Computed values

| compound | space group | system | method | remark | highest zone-center phonon [cm⁻¹] |
|---|---|---|---|---|---|
| molybdenum diselenide | - | 2D form | PET-OMAD-S (machine-learned potential) | without LO-TO splitting | 357 |
| ZrNi3Cs2F12 | #166 | - | PET-OMat-S (machine-learned potential) | without LO-TO splitting | 579 |
| C5Ge3Si2 | #8 | - | PET-MAD-S 1.6 (machine-learned potential) | without LO-TO splitting | 879 |
| TiSrO2Se | #25 | - | PET-OMat-S (machine-learned potential) | without LO-TO splitting | 770 |